DFT results

amorphous InGaZnO_x (In/Ga/Zn molar ratio 2/1/3), In atom (neighbours O at 2.14, 2.18, 2.18, 2.19 and 2.25 Å; H at 1.95 Å; nearest metal Zn at 3.06 Å; 1.95 Å from the defect) at an O vacancy holding one H (charge +1; as H on metal; the missing O was bonded to 3 In and 1 Zn; nearest metals In at 2.0 Å, In at 2.1 Å, Zn at 2.5 Å, In at 2.6 Å and Zn at 3.2 Å) by LAK on r²SCAN geometries (remark: such values missed their lab check, which had only other elements; a learned potential made the glass) → ¹¹⁵In quadrupole coupling C_Q (eQV_zz/h) 102 MHz, η (EFG) 0.51
indium zinc oxide (amorphous, 2 In per 1 Zn), In atom (bonded to 6 O; 3.50 Å from the defect) at an O vacancy holding two H (charge 0; as two H on metals; the missing O was bonded to 4 In; nearest metals In at 1.9 Å, In at 2.1 Å, In at 2.4 Å, In at 2.6 Å and In at 3.4 Å) by LAK on r²SCAN geometries (remark: such values missed their lab check, which had only other elements; a learned potential made the glass; the sign means little, as η is near 1) → ¹¹⁵In quadrupole coupling C_Q (eQV_zz/h) 259 MHz
indium zinc oxide (amorphous, 1 In per 5 Zn), In atom (bonded to 5 O; to 6 O without the defect; 2.42 Å from the defect) at an O vacancy (charge +2; the missing O was bonded to 2 In and 2 Zn; nearest metals In at 2.2 Å, Zn at 2.2 Å, In at 2.4 Å, Zn at 2.5 Å and Zn at 3.2 Å) by r2SCAN (remark: such values missed their lab check, which had only other elements; a learned potential made the glass; the structure isn't a minimum in HSE06) → ¹¹⁵In quadrupole coupling C_Q (eQV_zz/h) 162 MHz, η (EFG) 0.89
non-crystalline In2O3, In atom (bonded to 6 O; 3.30 Å from the defect) at an O vacancy holding one H (charge +1; as H on metal; the missing O was bonded to 4 In; nearest metals In at 2.3 Å, In at 2.4 Å, In at 2.5 Å, In at 2.5 Å and In at 3.0 Å) by LAK on r²SCAN geometries (remark: such values missed their lab check, which had only other elements; a learned potential made the glass) → ¹¹⁵In quadrupole coupling C_Q (eQV_zz/h) -311 MHz
amorphous InGaZnO_x (In/Ga/Zn molar ratio 4/1/1), In atom (bonded to 5 O; 3.75 Å from the defect) at an O vacancy (charge 0; the missing O was bonded to 4 In; nearest metals In at 2.0 Å, In at 2.1 Å, In at 2.5 Å, In at 2.7 Å and Ga at 3.4 Å) by r2SCAN (remark: such values missed their lab check, which had only other elements; a learned potential made the glass) → ¹¹⁵In quadrupole coupling C_Q (eQV_zz/h) -231 MHz, η (EFG) 0.85
indium gallium oxide (amorphous, 1 In per 5 Ga), In atom (bonded to 6 O; 3.95 Å from the defect) at an O vacancy holding one H (charge -1; as H on metal; the missing O was bonded to 1 In and 2 Ga; nearest metals Ga at 1.3 Å, Ga at 2.0 Å, In at 2.2 Å, Ga at 3.5 Å and Ga at 3.6 Å) by HSE06 on r²SCAN geometries (remark: such values missed their lab check, which had only other elements; a learned potential made the glass; metals trap two of the electrons, and in HSE06 such forms are almost never as stable as charge +1) → ¹¹⁵In quadrupole coupling C_Q (eQV_zz/h) 262 MHz
amorphous In-Ga oxide (In:Ga = 1:2), In atom (neighbours O at 2.04, 2.07, 2.13, 2.23, 2.33 and 2.59 Å; nearest metal Ga at 3.15 Å; 2.71 Å from the defect) at interstitial H (charge +1; as a hydroxyl; nearest metals Ga at 2.5 Å, Ga at 2.7 Å, Ga at 2.7 Å, In at 2.7 Å and Ga at 3.3 Å) by HSE06 on r²SCAN geometries (remark: such values missed their lab check, which had only other elements; a learned potential made the glass; the sign means little, as η is near 1) → ¹¹⁵In quadrupole coupling C_Q (eQV_zz/h) 403 MHz, η (EFG) 0.95
indium zinc oxide (amorphous, 1 In per 1 Zn), In atom (bonded to 6 O at 2.14 to 2.53 Å), no defects, quench #7 by r2SCAN (remark: such values missed their lab check, which had only other elements; a learned potential made the glass) → ¹¹⁵In quadrupole coupling C_Q (eQV_zz/h) 228 MHz, η (EFG) 0.22
amorphous In-Ga-Zn oxide (In:Ga:Zn = 10:1:1), In atom (bonded to 5 O; to 6 O without the defect; 2.69 Å from the defect) at an O vacancy (charge 0; the missing O was bonded to 4 In; nearest metals In at 1.8 Å, In at 2.0 Å, In at 2.4 Å, In at 2.7 Å and In at 3.9 Å) by r2SCAN (remark: such values missed their lab check, which had only other elements; a learned potential made the glass) → ¹¹⁵In quadrupole coupling C_Q (eQV_zz/h) 222 MHz, η (EFG) 0.37
amorphous InGaZnO_x (In/Ga/Zn molar ratio 2/3/1), In atom (bonded to 4 O; to 5 O without the defect; 3.75 Å from the defect) at an O vacancy (charge +2; the missing O was bonded to 1 In and 2 Ga; nearest metals In at 1.9 Å, Ga at 2.5 Å, Ga at 2.6 Å, Ga at 3.0 Å and Ga at 3.3 Å) by LAK on r²SCAN geometries (remark: such values missed their lab check, which had only other elements; a learned potential made the glass) → ¹¹⁵In quadrupole coupling C_Q (eQV_zz/h) -249 MHz
indium zinc oxide (amorphous, 5 In per 1 Zn), In atom (bonded to 5 O; 3.43 Å from the defect) at an O vacancy holding one H (charge +1; as H on metal; the missing O was bonded to 4 In; nearest metals In at 2.0 Å, In at 2.4 Å, In at 2.4 Å, In at 2.9 Å and In at 3.4 Å) by LAK on r²SCAN geometries (remark: such values missed their lab check, which had only other elements; a learned potential made the glass) → ¹¹⁵In quadrupole coupling C_Q (eQV_zz/h) 192 MHz
amorphous In-Ga-Zn oxide (In:Ga:Zn = 3:2:1), In atom (bonded to 6 O at 2.06 to 2.41 Å) (the higher in coupling of 2 such), defect-free, quenched sample 4 by r2SCAN (remark: such values missed their lab check, which had only other elements; a learned potential made the glass) → ¹¹⁵In quadrupole coupling C_Q (eQV_zz/h) 234 MHz, η (EFG) 0.40